zinc-blende SiGe in F-43m, S on Si's site, an ordered alloy, charge +1, spin 1/2, about Td symmetry, nucleus: Ge with 4 Si at 2.40 Å, 6.69 Å from the atom with the most spin, mean of 12 alike by HSE06 (remark: the isotropic part lacks core polarization) → smallest-magnitude principal value of the ⁷³Ge hyperfine tensor -2.82 MHz, ⁷³Ge principal hyperfine coupling constant of intermediate magnitude -2.83 MHz, ⁷³Ge principal hyperfine coupling constant (largest in magnitude) -2.85 MHz
diamond-cubic germanium, (H_i–V_Ge) defect complex, at the measured lattice, charge -2, spin 1/2, about Cs symmetry, nucleus: Ge with 4 Ge at 2.46 to 2.54 Å, 2.54 Å from the atom with the most spin, mean of 2 alike by HSE06 (remark: probably depends on the cell's size; sensitive to the k-mesh; the isotropic part lacks core polarization) → smallest-magnitude principal value of the ⁷³Ge hyperfine tensor -22.5 MHz, ⁷³Ge principal hyperfine coupling constant of intermediate magnitude -23.3 MHz, ⁷³Ge principal hyperfine coupling constant (largest in magnitude) -33.3 MHz
rutile germanium(IV) oxide in #136, Co_Ge, charge -2, spin 3/2, about D2h symmetry, nucleus: Ge with 6 O at 1.81 to 1.93 Å, 2.84 Å from the atom with the most spin, mean of 2 alike by HSE06 (remark: the isotropic part lacks core polarization) → smallest-magnitude principal value of the ⁷³Ge hyperfine tensor 2.05 MHz, ⁷³Ge principal hyperfine coupling constant of intermediate magnitude 2.30 MHz, ⁷³Ge principal hyperfine coupling constant (largest in magnitude) 2.39 MHz